{"compound": "V_O in a TiN(001)/a-Ta2O5/TiN(001) stack", "system": "interface #1, 5.1 Å from the electrode's outermost atomic layer, in amorphous Ta2O5, CN = 3 (Ta), 8.6×10¹³/cm²", "method": "HSE06", "remark": "one site in one model", "defect charge state in electronic equilibrium with the electrode [e]": 2, "Bader electron transfer from the defect to the electrode": 0.78, "nearest Ta-Ta distance spanning the vacancy [angstrom]": 3.72}